Calculated properties

r2SCAN+rVV10 run on LiCs2I3 in Cmcm finished: ΔHf = -1.66 eV/atom
r2SCAN+D4 run on AsClF6 in P1 finished: ΔHf = -1.77 eV/atom